DFT results

| Crystal | Case | Theory | HOMO level of the slab's upper half relative to vacuum [eV] | LUMO level of the upper half of the slab relative to vacuum [eV] |
|---|---|---|---|---|
| GaN(10-10) with one NH2 on each top Ga and one H on each top N | simulation cell with a 0.99 nm² cross-section parallel to the surface | HSE06//r2SCAN+rVV10 | -5.94 | -2.14 |
| HF-modified α-Al2O3(1-102) (1.6 molecules/nm² adsorbed on the bare surface) | simulation cell with a 1.22 nm² cross-section parallel to the surface | HSE06//r2SCAN+rVV10 | -7.94 | -1.89 |